First-principles data

r²SCAN gives CoPd3Fe3 (R3m, no. 160) a net magnetization of 1.71 μ_B/atom.
GGA-PBEsol gives RuCo4NiGa2 (R-3m, no. 166) a net magnetization of 0.86 μ_B/atom.
HSE predicts that CoAl (P213) (on the lattice of PtAl) has a net magnetization of 0.78 μ_B/atom.
r²SCAN gives Zr3NbMn4 (Pmmm, no. 47) a net magnetization of 0.24 μ_B/atom.
SOGGA predicts that NdMg2La (Fm-3m, no. 225) (remark: not the ground state) has a net magnetization of 0.97 μ_B/atom.
r²SCAN gives MnIn2S2Se2 (C2, no. 5) (parallel magnetic moments) a net magnetization of 0.71 μ_B/atom.
GGA-PBEsol predicts that Ni2Cu3 (Immm) (-1% biaxial strain in the (100) plane) has a net magnetization of 0.00 μ_B/atom.
GGA-PBEsol predicts that Co6RuNi (Pmm2, no. 25) has a net magnetization of 1.18 μ_B/atom.
mBEEF gives RuFe2ZnC (P4/mmm, no. 123) (+1.2% axial strain in the [001] direction) a net magnetization of 0.84 μ_B/atom.
GGA-PBEsol gives MnCrF6 (R-3, no. 148) a net magnetization of 0.88 μ_B/atom.
GGA-PBEsol gives Mn3CoNi4 (P4/mmm) (+3% biaxial strain in the (001) plane, other dimensions held) a net magnetization of 1.16 μ_B/atom.
GGA-PBEsol predicts that PuGe2 (C2/c, no. 15) (+1.5% axial strain in the [001] direction) has a net magnetization of 0.00 μ_B/atom.